DFT results

Q: What does r2SCAN give for tetragonal LaGa2 (I41/amd)?
A: The electronic density of states near the Fermi level (within about 0.2 eV) is 0.604 states/eV per atom, the Drude plasma energy ħω_p averaged over directions is 3.864 eV, the bare in-plane plasma frequency ωp,ab is 3.900 eV, the intraband plasma frequency ωp (E ∥ c) is 3.790 eV, the orientationally averaged ρλ figure of merit is 16.72 10⁻¹⁶ Ω m² and the in-plane ρλ product is 16.60 10⁻¹⁶ Ω m².

Q: What does LDA give for CrB-type strontium monosilicide?
A: The electronic density of states near the Fermi level (within about 0.4 eV) is 0.425 states/eV per atom.

Q: What does MS-PBEl give for orthorhombic TaVGa2 (Amm2) (under biaxial strain of -0.8% in the (001) plane)?
A: The average volume per atom is 15 Å³ per atom.

Task: estimate the PBEsol result for tetragonal ordered Mg0.5Hg0.5S (P-4m2) (pressure: 4 GPa).
Answer: minimum optical phonon frequency ω_min at the Γ point (imaginary modes negative) 38.26 1/cm

Q: What does MS2 give for tetragonal AlBP2 (P-4m2) (under biaxial strain of +1% in the (001) plane)?
A: The calculated band gap is 1.2 eV.

Task: estimate the LDA result for monoclinic GaGe3C3N (Pm).
Answer: calculated direct gap Eg,dir 2.814 eV

Task: estimate the sX-LDA result for rhombohedral CdInAsS (R3m).
Answer: average volume per atom 26 Å³ per atom

Q: What does LDA give for Y3AsTe2 (P-3m1) (-0.75% biaxial strain in the (0001) plane)?
A: The electronic density of states near the Fermi level (within about 0.2 eV) is 0.427 states/eV per atom, the energy difference ΔE with respect to the unstrained lattice is 0.854 meV/atom and the mean biaxial stress (tension positive) is -0.737 GPa.

Q: What does r2SCAN give for MgNiSi (P4/nmm)?
A: The electronic density of states near the Fermi level (within about 0.2 eV) is 0.489 states/eV per atom.

Task: estimate the PET-OMAD-S+D3(BJ) (machine-learned potential) result for rhombohedral BeZn4SeTe4 (R3m).
Answer: compression modulus 58 GPa

Q: What does rev-vdW-DF2 give for alpha-AuO2F6 (pressure: 1 GPa)?
A: The net spin moment is 0.1 μ_B/atom.

Task: estimate the rev-vdW-DF2 result for monoclinic TlNbOBr4 (C2) (sheared by +3.6% between the [010] and [100] axes).
Answer: calculated direct gap Eg,dir 1.303 eV